{"compound": "Hf4S7Se", "space_group": "P3m1", "system": "-2.25% biaxial strain in the (0001) plane", "method": "MACE-MPA-0+D3(BJ) (machine-learned potential)", "volume per atom [Å3/atom]": 21.1}